Ge-Ge scission by HF2⁻(aq) (Ge model cluster: Ge(GeH3)(OH)2-GeH3), 3 further explicit waters, etchant at 1 mol/L, an alternative to the lowest path found, direct path with no adduct / ωB97M-V/SMD//B3LYP-D4 (remark: this method missed its lab check; ωB97M-V's barriers for Ge and SiGe are far above those from measured etch rates) / Gibbs free energy of activation ΔG‡ at 25 °C for the greatest climb from the reactants or any previously reached minimum 136.0 kJ mol⁻¹
HF-mediated Ge–Sn bond scission in the GeSn model cluster Ge(OH)3-SnH3 in water, 3 further explicit waters, etchant at 1 mol/L, associative path / r2SCAN-D4/SMD//B3LYP-D4 (remark: this method missed its lab check) / Gibbs free energy of activation ΔG‡ at 25 °C for the greatest climb from the reactants or any previously reached minimum 117.5 kJ mol⁻¹ / per-bond log10 TST rate (rate in s⁻¹) for 1 M etchant at T = 25 °C -7.8
the aqueous oxidation of the Si-Ge bond of Si(GeH3)(OH)2-GeH3 (a cluster model of SiGe) by H2SO5, 3 further explicit waters, etchant at 1 mol/L, its parts already together, one-step oxidation / LC-ωPBE-D3(BJ)/SMD//B3LYP-D4 (remark: this method missed its lab check; a structure keeps a stray imaginary mode; ωB97M-V's barriers for Ge and SiGe are far above those from measured etch rates) / Gibbs free energy of activation ΔG‡ at 25 °C for the greatest climb from the reactants or any previously reached minimum 110.1 kJ mol⁻¹ / log10 of the Eyring rate constant per bond (s⁻¹) at 25 °C and 1 M preassociated etchant -6.5
Si–N bond cleavage in the silicon oxynitride cluster model Si(NHSiH3)(OSiH3)(OH)-NHSiH3 by HF2⁻ in aqueous solution, 3 further explicit waters, etchant at 1 mol/L, associative path / LC-ωPBE-D3(BJ)/SMD//B3LYP-D4 (remark: this method missed its lab check; ωB97M-V's Si-N barriers are far below those from measured etch rates) / Gibbs free energy of activation ΔG‡ at 25 °C for the greatest climb from the reactants or any previously reached minimum 51.0 kJ mol⁻¹ / per-bond log10 TST rate (rate in s⁻¹) for 1 M etchant at T = 25 °C 3.9
aqueous cleavage of the Si-O bond of Si(OSi(OH)3)2(OH)-OSi(OH)3 (a cluster model of SiO2) by OH⁻, 3 further explicit waters, etchant at 1 mol/L, associative path / ωB97M-V/C-PCM//B3LYP-D4 (remark: this method missed its lab check) / Gibbs free energy of activation ΔG‡ at 25 °C for the greatest climb from the reactants or any previously reached minimum 62.6 kJ mol⁻¹ / per-bond log10 TST rate (rate in s⁻¹) for 1 M etchant at T = 25 °C 1.8
attack of aqueous HF on Ge(SiH3)2(OH)–H (molecular model of SiGe) with Ge–H bond rupture, 3 further explicit waters, etchant at 1 mol/L, associative path / LC-ωPBE-D3(BJ)/SMD//B3LYP-D4 (remark: this method missed its lab check; ωB97M-V's barriers for Ge and SiGe are far above those from measured etch rates) / Gibbs free energy of activation ΔG‡ at 25 °C for the greatest climb from the reactants or any previously reached minimum 128.4 kJ mol⁻¹ / per-bond log10 TST rate (rate in s⁻¹) for 1 M etchant at T = 25 °C -9.7
Si–Si bond cleavage by aqueous OH⁻ at the (100)-like SiF2-Si edge site of the H-terminated Si10 cage cluster, 3 further explicit waters, etchant at 1 mol/L, associative path / LC-ωPBE-D3(BJ)/SMD//B3LYP-D4 (remark: this method missed its lab check; rough, as its top isn't a saddle) / Gibbs free energy of activation ΔG‡ at 25 °C for the greatest climb from the reactants or any previously reached minimum 44.1 kJ mol⁻¹ / per-bond log10 TST rate (rate in s⁻¹) for 1 M etchant at T = 25 °C 5.1
Hf–O bond cleavage by H3PO4 in the hafnium silicate cluster model Hf(OH)3-OSi(OH)3 in aqueous solution, 3 further explicit waters, etchant at 1 mol/L, an alternative to the lowest path found, a path on which the metal first binds the new group / ωB97M-V/SMD//B3LYP-D4 (remark: this method missed its lab check; the metal has fewer neighbors than in many solids, so may react far more easily than its film; the metal may hold too few waters; ωB97M-V's barriers on metals are below measured ones; forms with a further bridge, which can be much lower, were left out) / Gibbs free energy of activation ΔG‡ at 25 °C for the greatest climb from the reactants or any previously reached minimum 59.0 kJ mol⁻¹
silicon oxidation by aqueous H2SO5 in the cluster approximation (Si-Si bond of SiH2(SiH3)-SiH3), 3 further explicit waters, etchant at 1 mol/L, its parts already together, one-step oxidation / ωB97M-V/SMD//B3LYP-D4 (remark: this method missed its lab check) / Gibbs free energy of activation ΔG‡ at 25 °C for the greatest climb from the reactants or any previously reached minimum 135.1 kJ mol⁻¹ / log10 of the Eyring rate constant per bond (s⁻¹) at 25 °C and 1 M preassociated etchant -10.9
aqueous cleavage of the Si-O bond of SiF2-O in the ring SiF2O(SiH2O)4 (a cluster model of SiO2) by water, 3 further explicit waters, in pure water, associative path / PBE0-D3(BJ)/SMD//B3LYP-D4 (remark: this method missed its lab check) / Gibbs free energy of activation ΔG‡ at 25 °C for the greatest climb from the reactants or any previously reached minimum 42.7 kJ mol⁻¹ / log₁₀(k_TST/s⁻¹) per bond (pure H₂O, 25 °C) 5.3
the aqueous cleavage of the Si-O bond of SiF3-OSO2OH (a cluster model of SiO2 in sulfuric acid) by acid hydrolysis with H3O⁺, 3 further explicit waters, etchant at 1 mol/L, associative path / ωB97M-V/C-PCM//B3LYP-D4 (remark: this method missed its lab check; a lower path may exist; probably too high, as the hydronium must stay beside the bond) / Gibbs free energy of activation ΔG‡ at 25 °C for the greatest climb from the reactants or any previously reached minimum 51.0 kJ mol⁻¹ / per-bond log10 TST rate (rate in s⁻¹) for 1 M etchant at T = 25 °C 3.9
breaking of the Si-O bond in a cluster model of SiO2, Si(OH)3-OSi(OH)3, on reaction with F⁻ in the aqueous phase, 2 further explicit waters, etchant at 1 mol/L, associative path / ωB97M-V/C-PCM//B3LYP-D4 (remark: this method missed its lab check) / Gibbs free energy of activation ΔG‡ at 25 °C for the greatest climb from the reactants or any previously reached minimum 56.2 kJ mol⁻¹ / per-bond log10 TST rate (rate in s⁻¹) for 1 M etchant at T = 25 °C 3.0
attack by HF(aq) on the SiON model cluster Si(OSiH3)(NH2)2-NHSiH3 with rupture of the Si–N bond, 3 further explicit waters, etchant at 1 mol/L, associative path / ωB97M-V/SMD//B3LYP-D4 (remark: this method missed its lab check; probably overstates the barrier, as another protonated group would leave first; ωB97M-V's Si-N barriers are far below those from measured etch rates) / Gibbs free energy of activation ΔG‡ at 25 °C for the greatest climb from the reactants or any previously reached minimum 68.4 kJ mol⁻¹ / per-bond log10 TST rate (rate in s⁻¹) for 1 M etchant at T = 25 °C 0.8 / common logarithm of the per-bond second-order rate constant k2 in L mol⁻¹ s⁻¹ (Eyring theory, 25 °C, infinite dilution) 8.1
SiO2 etching in water (cluster Si(OH)F2-OSiH3, Si-O bond broken by 2 HF), 3 further explicit waters, etchant at 1 mol/L, its parts already together, associative path / ωB97M-V/C-PCM//B3LYP-D4 (remark: this method missed its lab check) / Gibbs free energy of activation ΔG‡ at 25 °C for the greatest climb from the reactants or any previously reached minimum 50.1 kJ mol⁻¹ / log10 of the Eyring rate constant per bond (s⁻¹) at 25 °C and 1 M preassociated etchant 4.0
HBr-mediated Ga–N bond scission in the GaN model cluster GaCl2(H2O)-NH2 in water, 3 further explicit waters, etchant at 1 mol/L, its parts already together, a path on which the metal first binds the new group / LC-ωPBE-D3(BJ)/SMD//B3LYP-D4 (remark: this method missed its lab check; the metal has fewer neighbors than in many solids, so may react far more easily than its film; the metal may hold too few waters; ωB97M-V's barriers on metals are below measured ones) / Gibbs free energy of activation ΔG‡ at 25 °C for the greatest climb from the reactants or any previously reached minimum 55.4 kJ mol⁻¹ / log10 of the Eyring rate constant per bond (s⁻¹) at 25 °C and 1 M preassociated etchant 3.1
aqueous cleavage of the Si-Si bond of SiF-Si across the dimer of a nine-atom cage cut from Si(100) and capped with H (a cluster model of silicon) by F⁻, 3 further explicit waters, etchant at 1 mol/L, associative path / ωB97M-V/SMD//B3LYP-D4 (remark: this method missed its lab check) / Gibbs free energy of activation ΔG‡ at 25 °C for the greatest climb from the reactants or any previously reached minimum 40.2 kJ mol⁻¹ / per-bond log10 TST rate (rate in s⁻¹) for 1 M etchant at T = 25 °C 5.8 / common logarithm of the per-bond second-order rate constant k2 in L mol⁻¹ s⁻¹ (Eyring theory, 25 °C, infinite dilution) 5.8
the aqueous cleavage of the Si-Si bond of SiH3-SiH3 (a cluster model of silicon) by HF, 3 further explicit waters, etchant at 1 mol/L, associative path / r2SCAN-D4/SMD//B3LYP-D4 (remark: this method missed its lab check) / Gibbs free energy of activation ΔG‡ at 25 °C for the greatest climb from the reactants or any previously reached minimum 104.2 kJ mol⁻¹ / per-bond log10 TST rate (rate in s⁻¹) for 1 M etchant at T = 25 °C -5.5
the aqueous cleavage of the Si-N bond of Si(NH2)F2-N(SiH3)2 (a cluster model of silicon nitride) by F⁻, 3 further explicit waters, etchant at 1 mol/L, associative path / ωB97M-V/SMD//B3LYP-D4 (remark: this method missed its lab check; probably overstates the barrier, as another protonated group would leave first; ωB97M-V's Si-N barriers are far below those from measured etch rates) / Gibbs free energy of activation ΔG‡ at 25 °C for the greatest climb from the reactants or any previously reached minimum 71.6 kJ mol⁻¹ / per-bond log10 TST rate (rate in s⁻¹) for 1 M etchant at T = 25 °C 0.3
aqueous-phase oxidation of GeH2(OH)-SiH3 (a model cluster for SiGe) with H2O2 at the Ge-Si bond, 3 further explicit waters, etchant at 1 mol/L, multistep oxidation / PBE0-D3(BJ)/SMD//B3LYP-D4 (remark: this method missed its lab check; ωB97M-V's barriers for Ge and SiGe are far above those from measured etch rates) / Gibbs free energy of activation ΔG‡ at 25 °C for the greatest climb from the reactants or any previously reached minimum 88.1 kJ mol⁻¹ / per-bond log10 TST rate (rate in s⁻¹) for 1 M etchant at T = 25 °C -2.6
Ge-Ge scission by HF2⁻(aq) (Ge model cluster: GeH2F-GeH3), 3 further explicit waters, etchant at 1 mol/L, an alternative to the lowest path found, direct path with no adduct / r2SCAN-D4/SMD//B3LYP-D4 (remark: this method missed its lab check; ωB97M-V's barriers for Ge and SiGe are far above those from measured etch rates) / Gibbs free energy of activation ΔG‡ at 25 °C for the greatest climb from the reactants or any previously reached minimum 128.2 kJ mol⁻¹
aqueous Si(OH)3-Cl + HF2⁻ reaction (Si-Cl bond broken), 3 further explicit waters, etchant at 1 mol/L, associative path / PBE0-D3(BJ)/SMD//B3LYP-D4 (remark: this method missed its lab check) / Gibbs free energy of activation ΔG‡ at 25 °C for the greatest climb from the reactants or any previously reached minimum 34.4 kJ mol⁻¹ / per-bond log10 TST rate (rate in s⁻¹) for 1 M etchant at T = 25 °C 6.8
SiH(SiH3)2-SiH3 + OH⁻ + N(CH3)4⁺ (aqueous Si–Si cleavage, Si cluster model), 3 further explicit waters, etchant at 1 mol/L, its parts already together, associative path / ωB97M-V/C-PCM//B3LYP-D4 (remark: this method missed its lab check) / Gibbs free energy of activation ΔG‡ at 25 °C for the greatest climb from the reactants or any previously reached minimum 37.6 kJ mol⁻¹ / log10 of the Eyring rate constant per bond (s⁻¹) at 25 °C and 1 M preassociated etchant 6.2
aqueous cleavage of the Ga-N bond of Ga(OH)2(H2O)-NHGa(OH)2(H2O) (a cluster model of GaN) by H2O2 (keeping its O-O bond), 3 further explicit waters, etchant at 1 mol/L, a path on which the metal first binds the new group / ωB97M-V/C-PCM//B3LYP-D4 (remark: this method missed its lab check; the metal has fewer neighbors than in many solids, so may react far more easily than its film; the metal may hold too few waters; ωB97M-V's barriers on metals are below measured ones; forms with a further bridge, which can be much lower, were left out) / Gibbs free energy of activation ΔG‡ at 25 °C for the greatest climb from the reactants or any previously reached minimum 57.7 kJ mol⁻¹ / per-bond log10 TST rate (rate in s⁻¹) for 1 M etchant at T = 25 °C 2.7
aqueous cleavage of the Si-Si bond of SiH2(OH)-SiH2PH2 (a cluster model of phosphorus-doped silicon) by HF2⁻, 3 further explicit waters, etchant at 1 mol/L, associative path / ωB97M-V/SMD//B3LYP-D4 (remark: this method missed its lab check) / Gibbs free energy of activation ΔG‡ at 25 °C for the greatest climb from the reactants or any previously reached minimum 66.8 kJ mol⁻¹ / per-bond log10 TST rate (rate in s⁻¹) for 1 M etchant at T = 25 °C 1.1 / common logarithm of the per-bond second-order rate constant k2 in L mol⁻¹ s⁻¹ (Eyring theory, 25 °C, infinite dilution) 1.1
the aqueous cleavage of the Hf-O bond of Hf(OH)3-OAl(OH)2(H2O) (a cluster model of doped or mixed HfO2) by H3PO4, 3 further explicit waters, etchant at 1 mol/L, an alternative to the lowest path found, a path on which the metal first binds the new group / ωB97M-V/C-PCM//B3LYP-D4 (remark: this method missed its lab check; the metal has fewer neighbors than in many solids, so may react far more easily than its film; the metal may hold too few waters; ωB97M-V's barriers on metals are below measured ones; forms with a further bridge, which can be much lower, were left out) / Gibbs free energy of activation ΔG‡ at 25 °C for the greatest climb from the reactants or any previously reached minimum 92.5 kJ mol⁻¹
the aqueous cleavage of the Ge-O bond of Ge(OH)3-OGe(OH)3 (a cluster model of GeO2) by acid hydrolysis with H3O⁺, 3 further explicit waters, etchant at 1 mol/L, associative path / r2SCAN-D4/SMD//B3LYP-D4 (remark: this method missed its lab check; probably too high, as the hydronium must stay beside the bond) / Gibbs free energy of activation ΔG‡ at 25 °C for the greatest climb from the reactants or any previously reached minimum 45.9 kJ mol⁻¹ / per-bond log10 TST rate (rate in s⁻¹) for 1 M etchant at T = 25 °C 4.8
F⁻ pathway for Si–O cleavage of the SiO_xN_y model cluster SiF3-OSi(NH2)3 in water, 3 further explicit waters, etchant at 1 mol/L, associative path / r2SCAN-D4/SMD//B3LYP-D4 (remark: this method missed its lab check) / Gibbs free energy of activation ΔG‡ at 25 °C for the greatest climb from the reactants or any previously reached minimum 44.3 kJ mol⁻¹ / per-bond log10 TST rate (rate in s⁻¹) for 1 M etchant at T = 25 °C 5.0
hydrolytic scission of the Si–N linkage of Si(NH2)2(OH)-NHSiH3, a molecular model of silicon nitride, facilitated by 1,2-diaminoethane in aqueous medium, 3 further explicit waters, etchant at 1 mol/L, an alternative to the lowest path found, associative path / ωB97M-V/C-PCM//B3LYP-D4 (remark: this method missed its lab check; ωB97M-V's Si-N barriers are far below those from measured etch rates) / Gibbs free energy of activation ΔG‡ at 25 °C for the greatest climb from the reactants or any previously reached minimum 72.0 kJ mol⁻¹
Si–O bond cleavage by H2O in the titanium silicate cluster Si(OH)3-OTi(OH)3 in aqueous solution, 3 further explicit waters, in pure water, associative path / ωB97M-V/SMD//B3LYP-D4 (remark: this method missed its lab check; the metal has fewer neighbors than in many solids, so may react far more easily than its film; the metal may hold too few waters; forms with a further bridge, which can be much lower, were left out) / Gibbs free energy of activation ΔG‡ at 25 °C for the greatest climb from the reactants or any previously reached minimum 67.7 kJ mol⁻¹ / log₁₀(k_TST/s⁻¹) per bond (pure H₂O, 25 °C) 0.9
reaction of the OH⁻ anion with SiH3–SnH3 (model compound for SiGeSn) that cleaves the Si–Sn linkage in water, 3 further explicit waters, etchant at 1 mol/L, associative path / r2SCAN-D4/SMD//B3LYP-D4 (remark: this method missed its lab check) / Gibbs free energy of activation ΔG‡ at 25 °C for the greatest climb from the reactants or any previously reached minimum 51.3 kJ mol⁻¹ / per-bond log10 TST rate (rate in s⁻¹) for 1 M etchant at T = 25 °C 3.8
aqueous Si–Ge scission in a SiH2(GeH3)-GeH3 cluster used to model SiGe (H2O as the attacking species, F⁻ as the assisting anion), 3 further explicit waters, etchant at 1 mol/L, direct path with no adduct / ωB97M-V/C-PCM//B3LYP-D4 (remark: this method missed its lab check; ωB97M-V's barriers for Ge and SiGe are far above those from measured etch rates) / Gibbs free energy of activation ΔG‡ at 25 °C for the greatest climb from the reactants or any previously reached minimum 80.4 kJ mol⁻¹ / per-bond log10 TST rate (rate in s⁻¹) for 1 M etchant at T = 25 °C -1.3
reaction of the HF2⁻ anion with Sn(OH)3–OSn(OH)3 (model compound for SnO2) that cleaves the Sn–O linkage in water, 3 further explicit waters, etchant at 1 mol/L, a path on which the metal first binds the new group / ωB97M-V/SMD//B3LYP-D4 (remark: this method missed its lab check; the metal has fewer neighbors than in many solids, so may react far more easily than its film; the metal may hold too few waters; ωB97M-V's barriers on metals are below measured ones; forms with a further bridge, which can be much lower, were left out) / Gibbs free energy of activation ΔG‡ at 25 °C for the greatest climb from the reactants or any previously reached minimum 43.9 kJ mol⁻¹ / per-bond log10 TST rate (rate in s⁻¹) for 1 M etchant at T = 25 °C 5.1